DFT results

When a Ti2AlS6(21-31) slab (space group P-31m) is calculated with vdW-DF3-opt2, the specific surface energy is 0.45 J m⁻².
When HfGeO4 (space group P1) is calculated with r2SCAN, the E_form is -2.79 eV per atom.
When Ca3Sc2Si3O12 (space group Ia-3d) is calculated with r2SCAN, the total magnetic moment per atom is 0.00 μB per atom.
We ran HSE06 on ScKSe2 (space group P63/mmc) and found that its total magnetic moment per atom is 0.00 μB per atom.
When CuKSi10O21 (space group P2/c) is calculated with r2SCAN+rVV10, the density is 2.70 g/cm³, the energy above the convex hull of competing phases is 51 meV per atom and the cohesion energy is 6.28 eV per atom.
When CrMnN2 (space group P4/mmm) is calculated with r2SCAN, the density is 6.19 g/cm³, the energy above the convex hull of competing phases is 1 meV per atom, the cohesion energy is 4.80 eV per atom and the density of states at the Fermi level is 0.16 per eV per atom.
We ran r2SCAN on Ti3Sc2RbN6 (space group P63/mmc) and found that its cell volume per atom is 11.5 A^3/atom.
We ran HSE06 on ScCsSe2 (space group C2/c) and found that its E_form is -1.71 eV per atom.
When interstitial H in Cu2InAlTe4 (space group I-4) is calculated with r2SCAN, against HSE06's band edges, the donor depth below E_c is 0.88 eV, the acceptor energy level E_A measured from the top of the valence band is 0.62 eV, the depth of the defect's deepest level from the nearer band edge is 0.62 eV and the formation energy of interstitial H⁺ with the Fermi level at the valence band maximum is 1.30 eV.
We ran r2SCAN on Ni2GaSi3 (space group C2221) and found that its cell volume per atom is 13.0 A^3/atom.
We ran r2SCAN on CoNi2GeAs (space group Pnma) and found that its density is 8.52 g/cm³, its energy above the convex hull of competing phases is 84 meV per atom, its cohesion energy is 4.31 eV per atom and its density of states at the Fermi level is 0.56 per eV per atom.
We ran r2SCAN on MoHf15C16 (space group P63/mmc) and found that its cell volume per atom is 12.3 A^3/atom.
When a neutral S vacancy defect in CuBa4AsS3 (space group P63/mmc) is calculated with r2SCAN, the change in total cell magnetization due to one vacancy is 1.01 Bohr magnetons.
We ran RPBE on a Ni4Sr3(001) slab (space group C2/m) and found that its RPBE-calculated hydrogen adsorption energy ΔE_H* is -0.64 eV, its energy of adsorption of CO (GGA-RPBE) is -0.87 eV and its RPBE adsorption energy difference ΔE_H − ΔE_CO is 0.22 eV.
We ran r2SCAN on Ir2Ta2GeSi (space group P-4m2) and found that its density is 13.36 g/cm³, its energy above the convex hull of competing phases is 20 meV per atom and its cohesion energy is 7.19 eV per atom.
When TlLiNaKF6 (space group P21) is calculated with r2SCAN, the E_form is -2.63 eV per atom.
We ran optB86b-vdW on Mo3HSF23 (space group I4mm) and found that its density is 2.54 g/cm³ and its energy above the convex hull of competing phases is 69 meV per atom.
We ran r2SCAN+D4 on GeTe2 (space group P21/c) and found that its calculated lowest direct bandgap is 0.80 eV.
We ran r2SCAN+rVV10 on a Cr2Bi4Ca3O19(0001) slab (space group R-3) (remark: from the mean of two faces 2.3 eV apart) and found that its ionization potential (semilocal DFT) is 7.49 eV and its semilocal EA is 5.62 eV.
We ran r2SCAN on a Be3W2Si(110) slab (space group Cmcm) and found that its electron work function is 4.88 eV.
When PbZrScYB3N (space group P-6m2) is calculated with r2SCAN, the density is 7.03 g/cm³, the energy above the convex hull of competing phases is 145 meV per atom, the cohesion energy is 6.05 eV per atom and the density of states at the Fermi level is 0.21 per eV per atom.
When MgDyB5O10 (space group P21/c) is calculated with r2SCAN, the bulk elastic modulus is 161 GPa.
When AlIn3Sb2As2 (space group C2) is calculated with r2SCAN+rVV10, the density is 5.34 g/cm³, the energy above the convex hull of competing phases is 40 meV per atom and the cohesion energy is 3.23 eV per atom.
When Zn2HgSi8P2 (space group P-3m1) is calculated with r2SCAN+rVV10, the total magnetic moment per atom is 0.00 μB per atom.